Simulation summary

reduced-density amorphous InGaZnO4 (ρ = 5.53 g cm⁻³), Zn atom (bonded to 5 O; to 4 O without the defect; 2.62 Å from the defect) at interstitial H (charge +1; as a hydroxyl; nearest metals Ga at 2.4 Å, Ga at 2.6 Å, Zn at 2.6 Å, Zn at 2.9 Å and Ga at 3.0 Å)
functional: LAK on r2SCAN geometries
remark: such values missed their lab check; a learned potential made the glass
quadrupole coupling C_Q of ⁶⁷Zn: -27.8 MHz